Calculated properties

Compound, Space group, System, Functional, Result
Ni2GeSi, Pmn21, -2% uniaxial strain along [100], PBE, lattice constant a 3.324 Å; lattice constant b 5.391 Å; lattice constant c 5.778 Å; density 6.997 g/cm³; mean distance to the nearest neighbour 2.325 Å; shortest distance from Ge to its first shell of neighbours 2.371 Å
Ti2Ru4IrAl3, "P4mm, No. 99", (001)-plane biaxial strain: -2.4%, PBEsol, lattice constant a 2.943 Å; lattice constant c 15.26 Å; density 9.712 g/cm³; mean distance to the nearest neighbour 2.562 Å; shortest distance from Ru to its first shell of neighbours 2.538 Å; longest distance from Ru to its first shell of neighbours 2.600 Å
ordered Si0.5Ge2.5N4, "Pm, No. 6", -, PBEsol, lattice constant a 7.968 Å; lattice constant b 3.052 Å; lattice constant c 7.983 Å; density 4.964 g/cm³; mean distance to the nearest neighbour 1.806 Å; β of the conventional cell 119.9 °
Cu2InGaO4, "P-3m1, No. 164", (0001)-plane biaxial strain: -1.2%, PBEsol, lattice constant a 3.100 Å; lattice constant c 11.62 Å; density 6.452 g/cm³; mean distance to the nearest neighbour 1.898 Å; shortest distance from In to its first shell of neighbours 2.139 Å; longest distance from In to its first shell of neighbours 2.139 Å